First-principles data

1. GB diffusion of C in bcc Mo (along the Σ5(210)[001] STGB): GGA-PBEsol (remark: the same calculation in r2SCAN missed its lab check) energy of C in the substitutional position above its ground-state configuration there 0.25 eV, ΔE(C_i) relative to the most stable C state there 0.00 eV